Simulation summary

| Crystal | Symmetry | Case | Method | Remark | Result |
|---|---|---|---|---|---|
| Zn₂NBr | Pna2₁ | (100) surface plane, 15.5 Å thick | vdW-DF-cx | doubtful: it includes the strain energy of another functional's geometry | specific surface energy 0.96 J/m^2 |
| FeRuP₄ | P2/m | (110) surface plane, 9.7 Å thick | HISS | doubtful: it includes the strain energy of another functional's geometry | specific surface energy 2.04 J/m^2 |
| InGa4Al3N8 | Cm | Mg substituting for Al (site 3 of 3), 1 in 9 | LDA | doubtful: the moment doesn't fit the electron count, so bands are partly filled on this k-mesh | net spin magnetic moment per cell 0.701 μ_B; maximum site-projected spin moment 0.059 μ_B |
| L12 Fe₃Ge | - | - | HSE | doubtful: it includes the strain energy of another functional's geometry | enthalpy of formation -0.06 eV/atom |